Formula  Case  Functional  Remark  Piezoelectric strain coefficient d$_{33}$,f of a clamped thin film, normal to the film plane [pm/V]
polar orthorhombic (Pca21) ZrO$_2$ with Mg on 3.12% of the cation sites and compensating vacancies on 1.56% of the O sites  film orientation (111), biaxial strain -1%, alloy model: one Zr$_{31}$MgO$_{63}$ SQS, domain state: single, tensor axes: 1 = long axis, 3 = P direction from the fluorite reference  LDA  not checked against measurements  -2.31